Calculated properties

PBEsol run on SeTiO4 [Cmmm] finished: energy of formation = -1.81 eV/atom
revTPSS run on In7AlSb7As [Pm] (remark: doubtful: it includes the strain energy of another functional's geometry) finished: energy of formation = -0.04 eV/atom